Simulation summary

Formula; Case; Method; Remark; E_t − E_v (0/-1), a-Si₃N₄ [eV]
C on the Si site near the interface of SiO₂ on Si₃N₄; a-SiO₂ side, 1.8 Å from interface 2, local coordination 1 N + 3 O; TASK; "one site in one model; one charge is only metastable; includes a wider rearrangement of the stack; its depth differs with its charge; the same calculation in HSE06 missed its lab check"; 5.80